Calculated properties

Q: What does r2SCAN give for a Zn atom (neighbours O at 1.96, 1.97, 2.04 and 2.05 Å; nearest metal In at 3.13 Å; 5.34 Å from the defect) at an O vacancy holding one H (charge 0; as H on metal; the missing O was bonded to 2 In and 1 Ga; nearest metals In at 1.7 Å, In at 2.1 Å, Ga at 2.9 Å, Zn at 3.0 Å and Ga at 3.1 Å) in amorphous InGaZnO4 with a low mass density of 5.53 g cm⁻³ (remark: a learned potential made the glass; it may ionize in a larger cell; this form is never the stable one in HSE06)?
A: The atomic s spin population ρ_s in the PAW sphere is 0.004 electrons, the atomic p spin population (PAW sphere) is 0.003 electrons and the d-projected spin population within the atomic PAW sphere is 0.002 electrons.